{"formula": "Li3Ag5Si4P8", "sg": "P2", "xc": "r2SCAN", "V/N [Å^3/atom]": 18.1}
{"formula": "AgAuAs2Te2", "sg": "Cc", "xc": "r2SCAN+rVV10", "K_0 [GPa]": 31}
{"formula": "monoclinic La₂AlI₃", "sg": "P2₁/c", "xc": "r2SCAN", "computed bandgap energy [eV]": 0.00}
{"formula": "Fe6Si6H", "sg": "P3", "xc": "r2SCAN", "formation energy from the elements [eV per atom]": -0.21}
{"formula": "monoclinic MoB₂O₆", "sg": "C2", "case": "(0 2 1) face", "xc": "r2SCAN", "remark": "perhaps lowered by a distortion", "specific surface energy [J m⁻²]": 0.33}
{"formula": "tetragonal AgO", "sg": "P4₂/mmc", "xc": "r2SCAN", "crystal density [g cm⁻³]": 7.08, "E_compound − E_competing phases [meV/atom]": -32, "cohesive energy [eV per atom]": 3.01, "electronic DOS g(E_F) [per eV per atom]": 0.42, "experimental value": "AgO (P21/c): density 7.44 g/cm³ (298 K)"}
{"formula": "monoclinic MgAl₂SiP₄", "sg": "Cm", "xc": "r2SCAN", "crystal density [g cm⁻³]": 2.31, "E_compound − E_competing phases [meV/atom]": 7, "cohesive energy [eV per atom]": 4.02}
{"formula": "trigonal Na₃WSb₃Te₂O₁₈", "sg": "P321", "xc": "r2SCAN+rVV10", "net magnetization [Bohr magnetons per atom]": 0.00}